Simulation summary

compound, symmetry, theory, remark, calculated band gap Eg [eV], measured
CaAg₂WS₄, P1, r2SCAN, -, 0.38, -
VSe2, Pa-3, r²SCAN+D4, -, 0.68, -
CdSn2As2, P21, r²SCAN+rVV10, without spin-orbit coupling, 0.00, -
TlTcO₃, Pm3̄m, r2SCAN, -, 0.00, -
Ca₂₁Bi₈Br₁₈, Fm3̄m, r2SCAN, -, 1.72, -
PbSnSe₃, Pnma, G0W0 with spin-orbit coupling, -, 1.14, -
CaCo2AlSi2, Cmmm, r2SCAN, -, 0.00, -
CuMn₃O₄, C2/m, r²SCAN+U, -, 0.63, -
B13As3, P1, HSE06, -, 2.21, -
Li₂Mn₃SiO₆, P31m, r²SCAN+U, -, 2.02, -
Ho₃CrO₆, R3̄, r²SCAN+U, 4f levels left out, 3.34, -
KNa₂Sb, Pmmn, HSEsol, -, 0.86, "KNa2Sb (cubic, Fm-3m): band gap 1.0 eV (p-type photocathode)"
Be₃SiB₂, Pnma, HSE06, -, 0.22, -
MnS, P-3m1, HSE06, -, 3.15, -
ReN, Pm3̄m, HSE06, -, 0.00, -
CoIr₂Te₄, Fd3̄m, HSE06, -, 1.03, -